DFT results

| Crystal | Case | Theory | d_min(C–Mo), adsorbate C to surface Mo [Å] | d_min(H–Mo), adsorbate H to surface Mo [Å] | d_min(O–Mo), adsorbate O to surface Mo [Å] | d(C–H) in the adsorbate [Å] | d(C–O) in the adsorbate [Å] | d(O–H) in the adsorbate [Å] |
|---|---|---|---|---|---|---|---|---|
| CHOH adsorbed on Mo(110) precovered with 2.3 (Cp) per nm² | 1.75 nm² cell | rev-vdW-DF2 | 2.10 | 2.07 | 2.31 | 1.15 | 1.47 | 0.98 |